Simulation summary

- monoclinic zirconia (P2$_1$/c, monoclinic), Cl–Y complex (Cl$_{O}$–Y$_{Zr}$), charge +1, spin 1/2, on the O site with 3 Zr at a mean 2.09 Å, about C1 symmetry, nucleus: Zr with 7 O at 2.04 to 2.28 Å, 2.21 Å from the atom with the most spin: hybrid DFT (HSE06) (remark: this charge is never the stable one; the isotropic part is numerically unsure by about 3 MHz; the isotropic part lacks core polarization) smallest-magnitude principal value of the ⁹¹Zr hyperfine tensor 7.47 MHz, zirconium-91 principal hyperfine coupling (intermediate in magnitude) 8.08 MHz, largest-magnitude principal value of the ⁹¹Zr hyperfine tensor 9.26 MHz